Computed values

PBE run on NbMoN2 (space group P-6), on the lattice of HfMoN2 finished: electronic DOS in a window of about ±0.4 eV centered on the Fermi energy = 0.563 states/eV per atom